First-principles data

Crystal, Space group, Case, Method, Theoretical largest eigenvalue gap in the neighborhood of the Fermi level [eV], Theoretical energy gap between occupied and unoccupied states [eV]
GaAl3Sb4, I-42m, "Bi substituting for Sb, 1 in 20", HSE06, 1.393, 1.393